β-Si3N4(0001) slab capped with 6.0 NH2/nm² and 6.0 NH/nm², etch step (*N)2(*NH)TiF + HF(g) + H2O(g) → (*N)2TiF2···*NH2 + H2O(g) (HF adding across the Ti-N back bond (to *NH), with H2O as the proton's relay; Ti in place of the reacting Si atom), 1.50 nm² cell; r2SCAN+rVV10; length of the new Ti-F bond in the product: 1.89 Å; length of the new N-H bond in the product: 1.03 Å
titanium-doped Hf0.5Zr0.5O2 in the polar Pca2_1 phase, Ti on 3.12% of cation sites, stress-free, one quasi-random Zr16Hf15TiO64 cell, uniform polarization reversal with the polar and spacer layers swapping roles; r²SCAN (remark: not checked against measurements; another path to the same state is lower); switching barrier: 60.6 meV per formula unit
amorphous In-Ga-Zn-O (In:Ga:Zn = 4:2:3), O atom (bonded to 2 In and 1 Zn at 2.02 to 2.14 Å), defect-free, quenched sample 2; r²SCAN (remark: such values missed their lab check; a learned potential made the glass); quadrupole coupling C_Q of ¹⁷O: 3.09 MHz; field-gradient asymmetry η: 0.24
methylated silica glass (SiCOH) with three Si atoms per methyl group (simulation cell Si30C10O55H30), one NO molecule, at one cell's lowest site, centred 2.2 Å from the nearest atom of the undisturbed glass, closest contact O to H 2.57 Å; r2SCAN+rVV10 (remark: not checked against measurements; the glass is a bond-switching model; the search can miss sites where the gas takes an electron or reacts; a lower site may be missing); solution energy (from the free gas, negative if bound): -0.29 eV; zero-point correction to the solution energy: 0.03 eV
gallium arsenide, H_{i}–Be_{Ga}, charge 0, C3v symmetry, local vibrational mode: the 3rd highest of 4, a bend or wag of H across its bonds to As and Be, 2-fold degenerate; r²SCAN (remark: less sure, as it changed much in a smaller cell); share of the mode's kinetic energy (on the defect's H): 0.83; share of the mode's kinetic energy (on an As 1.53 Å from the defect's H): 0.05; share of the mode's kinetic energy (on the defect's Be): 0.03
am-In2O3, In atom (bonded to 4 O; 3.84 Å from the defect) at an O vacancy (charge +2; the missing O was bonded to 3 In; nearest metals In at 2.4 Å, In at 2.6 Å, In at 2.8 Å, In at 3.8 Å and In at 3.9 Å); r²SCAN (remark: not checked against measurements; a learned potential made the glass; without the cell's charged background, about 0.2 eV higher per unit of positive charge; with the core hole its sign may differ); initial-state In 1s binding-energy shift (relative to its element's mean in the defect-free film): 0.30 eV; initial-state In 1s binding-energy shift (relative to the same atom without the defect): -0.03 eV
Si4O5N2/Si(001) stack, O atom (bonded to 2 Si at 1.63 to 1.65 Å with an angle of 121°; 5.3 Å from the defect's centre; 1.9 Å into the Si from the interface) at interstitial H (charge -1; 0.7 Å into the Si from the interface) in a stack; HSE06 (remark: one small model of the interface); intrinsic-atomic-orbital (IAO) charge of O (ground state): -0.92 e
layered Ruddlesden-Popper perovskite Sr2HfO4, (001) film at 0% biaxial strain, space group P42/ncm; r2SCAN+rVV10 (remark: not checked against measurements); share of O in the valence band edge: 0.93; share of Sr in the valence band edge: 0.05; share of Hf in the conduction band edge: 0.81; share of Sr in the conduction band edge: 0.15
the gas-phase reaction Mo(CO)5(PH3) → Mo(CO)5 + PH3; ωB97M-V//PBE0-D3(BJ) (remark: this method missed its lab check); bond dissociation enthalpy at 298 K: 136.0 kJ/mol; Gibbs energy of reaction at 298 K and 1 bar: 99 kJ/mol; Gibbs energy of reaction at 500 K and 1 bar: 72 kJ/mol; Gibbs energy of reaction at 700 K and 1 bar: 45 kJ/mol
SiCl4 precursor or reactant on an unpassivated monoclinic HfO2(-111) surface, coverage 0.76 per nm², intact; rev-vdW-DF2//r2SCAN+rVV10 (remark: not checked against measurements; at best metastable, as a reacted form is lower in r2SCAN+rVV10); adsorption energy (negative if bound): -1.46 eV
amorphous In-Ga-Zn oxide (In:Ga:Zn = 4:1:1), In atom (bonded to 6 O at 2.12 to 2.33 Å), defect-free, quenched sample 2; LAK on r2SCAN geometries (remark: such values missed their lab check, which had only other elements; a learned potential made the glass); quadrupole coupling C_Q of ¹¹⁵In: 143 MHz
gas-phase reaction Mg(EtCp)2 + H2O → Mg(EtCp)(OH) + EtCpH; PBE0-D3(BJ); magnitude of the transition state's imaginary frequency: 729 cm-1; O-H distance in the transition state (breaking bond): 1.413 Å; Mg-C distance in the transition state (breaking bond): 3.161 Å; C-H distance in the transition state (forming bond): 1.268 Å; Mg-O distance in the transition state (forming bond): 1.906 Å
gas-phase dissociative electron attachment e⁻ + TiEtCl → TiCl + C2H5⁻; r2SCAN-D4//ωB97X-D3(BJ) (remark: not checked against measurements); thermochemical threshold energy at 0 K: 2.86 eV
gas-phase reaction GeMe3(OiPr) → GeHMe3 + Me2CO; transition-state theory on ωB97M(2)//PBE0-D3(BJ) (remark: not checked against measurements); log10 of the high-pressure rate constant in s⁻¹ (200 °C): -15.5; log10 of the high-pressure rate constant in s⁻¹ (300 °C): -10.6; log10 of the high-pressure rate constant in s⁻¹ (400 °C): -7.0
free pair of neutral bromine and silver atoms, lowest electronic state found, the interaction energy over the bare nuclei's repulsion; scalar-relativistic r2SCAN (remark: not checked against measurements); screening function (0.3 Å apart): 0.126; screening function (0.35 Å apart): 0.0993; screening function (0.4 Å apart): 0.0804; screening function (0.45 Å apart): 0.0640; screening function (0.5 Å apart): 0.0508; screening function (0.6 Å apart): 0.0338
fragmentation of gaseous GeH2(OH) into GeH2 and OH⁻ upon electron capture; B2GP-PLYP-D3(BJ)//ωB97X-D3(BJ) (remark: not checked against measurements); thermochemical threshold energy at 0 K: 1.45 eV